Calculated properties

formula	case	method	remark	net Nb growth per cycle at 300 °C [atoms/nm²]	net Si growth per cycle at 300 °C [atoms/nm²]	net Nb growth per cycle at 400 °C [atoms/nm²]	net Si growth per cycle at 400 °C [atoms/nm²]
thermal-mode ALD of NbSi2, step 1 NbBr5, step 2 SiH3CH3, on the Si-terminated NbSi2(10-12) growth surface	doses: 10 Pa for 2 s then 100 Pa for 10 s, with 5 s purges	a mean-field microkinetic model on optB88-vdW//rev-vdW-DF2 (worse than guessing on published processes)	this model missed its lab check; some by-products' volatility is assumed; saturation is unsure, as dense layers rebuild the surface; etching, with solid C favoured; that may be false, as this functional puts deposition too far uphill; the amount may depend on the film's assumed reach	-5.0	-10	-5.0	-10